DFT results

CrOsO4 (space group Pnc2); r2SCAN; density 8.30 g/cm³; cohesive energy 5.49 eV/atom
Cd4Sb2O9 (space group P-3c1); r2SCAN; density 7.09 g/cm³; energy above competing phases 28 meV/atom; cohesive energy 3.77 eV/atom